Calculated properties

According to r²SCAN+rVV10, Ba2GePo2S2 [P21/m] has a magnitude of the S quadrupole coupling constant of 21.6 MHz and a frequency of the uppermost S NQR line of 10.8 MHz.
According to r²SCAN+rVV10, C10H12O14Y2 [P-1] has a hole effective mass at 10° from the a axis of 2.6 mₑ and an effective hole mass at 14 degrees from the direction perpendicular to the a–c plane of 7.4 mₑ.
According to r2SCAN, CuPd2MgH [P4/mmm] has a Drude plasma energy ħΩ_p of 3.80 eV, a Fermi velocity vF (rms) of 6.77 ×10⁵ m/s, a resistivity–mean free path product (ρλ) of 26.2 ×10⁻¹⁶ Ω m², a ħω_p,min of 3.62 eV, a highest plasma frequency ωp in any direction of 4.14 eV and a product of bulk resistivity and mean free path (ρ0λ) along the optimal axis of 21.7 ×10⁻¹⁶ Ω m².
According to r²SCAN+U, MnGe2O6 [P42/mnm] has a Curie–Weiss θ of 15 K.